Calculated properties

gas-phase reaction BCl(OH)2 → B(OH)2 + Cl; CCSD(T)//PBE0-D3(BJ) (remark: not checked against measurements); bond dissociation enthalpy at 298 K: 503.5 kJ/mol
SiBrCl₃/Mo₅Si₃(110) (Si-terminated); rev-vdW-DF2; zero-point energy change on adsorption: 0.02 eV; net Bader charge on the adsorbate: -0.05 e; work function change on adsorption (one adsorbate per 1.01 nm²): -0.13 eV; highest harmonic wavenumber of the adsorbate: 587 cm-1
Hf_Co in FM Co(0001) (site depth 4.0 Å); BEEF-vdW on rescaled rev-vdW-DF2 geometries (remark: the same calculation in rev-vdW-DF2 missed its lab check on pure metals); substitution energy (Hf taken from solid Hf, Co returned to ferromagnetic solid Co): 0.07 eV
amorphous oxide with a metal composition of In:Ga:Zn = 1:1:2, H atom (of a hydroxyl; nearest O at 0.983 and 2.06 Å; its O has Zn at 2.03 Å (which has 4 O), Zn at 2.11 Å (5 O), In at 2.18 Å (6 O)) at interstitial H (charge +1; as a hydroxyl; nearest metals In at 2.5 Å, Zn at 2.5 Å, Zn at 2.5 Å, Ga at 2.9 Å and In at 3.2 Å); DFT (r2SCAN) (remark: such values missed their lab check, which had only other elements; a learned potential made the glass); quadrupole coupling C_Q of ²H: 0.245 MHz; field-gradient asymmetry η: 0.05
LiCu₂Sn [P6₃/mmc], r2SCAN structure; LAK; mean Fermi velocity: 10.4 ×10⁵ m/s
(0001) surface of fluorinated α-Al₂O₃, 15.3 F atoms/nm², reaction Al* + 3 F* + 2 Hdmae(g) → Al vacancy + AlF(dmae)2(g) + 2 HF(g) (dmae = 2-dimethylaminoethoxide) at a top Al atom (originally bonded to 3 O and 3 F), 1.37 nm² cell; HSE06-D3(BJ)//r2SCAN+rVV10 (remark: r2SCAN+rVV10 missed its lab check on which materials etch); overall reaction energy per atom removed: 3.61 eV
wurtzite aluminium nitride, Li interstitial defect; DD-RSH-CAM + a hydrogenic model with r2SCAN's band mass (remark: a lower state may be missing; this method missed its lab check); transition level above valence band (+1/0): 6.33 eV; transition level below conduction band (+1/0): 0.06 eV
the reaction CCHCHCCHC* → CCHCHC* + CHC* on Ru(0001); optB88-vdW//rev-vdW-DF2 (remark: not checked against measurements); reaction energy (each species adsorbed separately): 0.01 eV
TiF₃* → TiF₂* + F* on Si-terminated C54-TiSi₂(111) (8.8 preadsorbed Si/nm²), 1.36 nm² cell; optB88-vdW//rev-vdW-DF2 (remark: this method puts whole depositions too far uphill); reaction energy (each species adsorbed separately): -0.02 eV
gaseous CuC3F5O2 in the saturated vapor over solid Cu4(C3F5O2)4 (C3F5O2 has SMILES O=C([O-])C(F)(F)C(F)(F)F), molecular crystal, space group P-1, 2 formula units per primitive cell, an ordered model of a disordered crystal; PBE0-D4//rev-vdW-DF2 (remark: the same calculation in rev-vdW-DF2 missed its lab check on differences between like compounds; melting and decomposition are ignored; this method overstates metal-organics' vapor pressures, on average over tenfold; the crystal's bond lengths may be wrong, to judge by measurements; a very soft mode may overstate the entropy and pressure); mole fraction (at the temperature where the vapor pressure is 1 Torr): 1.3e-15
the aqueous cleavage of the Si-F bond of Si(SiH3)3-F (a cluster model of silicon after a halogen's etch) by acid hydrolysis with H3O⁺, 1 further explicit water, etchant at 1 mol/L, direct path with no adduct; ωB97M-V/SMD//B3LYP-D4 (remark: this method missed its lab check; the change with temperature is unreliable; rough, as its top isn't a saddle; with so few waters the separated reactants lie too high, so the etchant seems too reactive); Gibbs energy barrier at 80 °C (largest rise from the reactants or any minimum reached first): 110.7 kJ/mol; log10 of the Eyring rate per bond in s⁻¹ (80 °C, 1 mol/L of etchant): -3.5; Gibbs energy barrier at 160 °C (largest rise from the reactants or any minimum reached first): 122.2 kJ/mol; log10 of the Eyring rate per bond in s⁻¹ (160 °C, 1 mol/L of etchant): -1.8
diarsenic triselenide (As₂Se₃) [C2/m], substitutional Mo impurity at the As site, on the 4i site with 6 Se neighbours at a mean 2.68 Å; DD-RSH-CAM (remark: a further charge may be stable; this method missed its lab check); highest stable charge: 1 e; lowest stable charge: 0.00 e